SCAN+rVV10 gives a neutral Cu vacancy in CuSO3 (space group C2/m) (30-atom cell, from the pure elements) (remark: doubtful: it includes the strain energy of another functional's geometry) an energy of formation of 2.4 eV.
hybrid DFT (HSE06) gives the monoclinic Al5Ti2 (100) surface (space group No. 12) (t_film = 5.7 Å) a work function Φ of 3.4 eV.
DFT (r2SCAN) gives the (110) surface of V8Al (space group I4/mmm) (18.9 Å film) a γ_surf of 2.9 J m⁻².
r2SCAN+rVV10 gives the cubic AlNi2Sc (110) surface (space group No. 225) (t_film = 6.3 Å) a work function Φ of 4.1 eV.
PET-MAD-S 1.6+D3(BJ) (machine-learned potential) gives monoclinic GeS2 (space group No. 14) a polycrystalline shear modulus in the Voigt-Reuss-Hill approximation of 9.82 GPa, an aggregate Young's modulus Y (VRH) of 24.46 GPa and a νH of 0.245. In experiments on GeS2 (amorphous), the shear modulus is 8.9 GPa and the Young's modulus is 20 GPa.
DFT (r2SCAN) predicts that a Sc substitutional on Mg (Sc(Mg)) (site 1 of 2) in trigonal Mg2O4Si (space group No. 164) (on 1 of 8 sublattice sites) has a net magnetic moment of the simulation cell (spin only) of 0.936 μ_B and a largest atomic spin magnetic moment of 0.657 μ_B.
PBEsol+D3(BJ) gives tetragonal AgBaO6SbSr (space group No. 82) a bulk elastic modulus of 128 GPa.
hybrid DFT (HSE06) gives the orthorhombic ordered InTe0.5S0.5 (110) surface (space group No. 31) (t_film = 12.5 Å) a valence band maximum below the vacuum level of 5.4 eV.